DFT results

## amorphous In-Ga-Zn oxide (In:Ga:Zn = 1:3:6), O atom (bonded to 1 In and 2 Zn; to 1 In, 1 Ga and 2 Zn without the defect; 2.79 Å from the defect) at interstitial H (charge -1; as a hydroxyl; nearest metals Zn at 2.3 Å, Zn at 2.4 Å, Ga at 2.6 Å, Zn at 2.6 Å and In at 3.0 Å)
DFT (r2SCAN) results
remark: such values missed their lab check; a learned potential made the glass; metals trap two of the electrons, and in HSE06 such forms are almost never as stable as charge +1; includes a lasting rearrangement of the glass
¹⁷O QCC (C_Q): -3.68 MHz
asymmetry parameter η of the electric field gradient tensor: 0.80

## amorphous indium zinc oxide with an atomic In:Zn ratio of 2:1, O atom (bonded to 2 In and 2 Zn at 2.02 to 2.20 Å), defect-free, melt-quenched sample 3
DFT (r2SCAN) results
remark: such values missed their lab check; a learned potential made the glass
¹⁷O QCC (C_Q): -3.01 MHz
asymmetry parameter η of the electric field gradient tensor: 0.13